Calculated properties

When a self-trapped hole in Ag8GeS6 [Pna21] is calculated with r²SCAN (remark: no self-trapped carrier was found), the trapping energy is 0.00 eV.

We ran r²SCAN on a (001)-oriented Sc5Se4Si surface [I4/m, #87] (Sc5Se4Si-terminated, with Sc5Se4Si beneath) and found that its surface energy is 0.61 J/m2.

When a (001)-oriented Ag2Se4SiSr surface [I222, #23] (Ag-terminated, with 2 Se beneath) is calculated with r2SCAN+rVV10, the tensile surface stress averaged over directions is 1.4 N/m.

When a (001)-oriented AgCuGaInTe4 surface [I-4, #82] (terminated by a half-occupied layer of Te, with AgGa beneath, from the bulk band edges) is calculated with r2SCAN+rVV10, the ionization energy is 4.63 eV.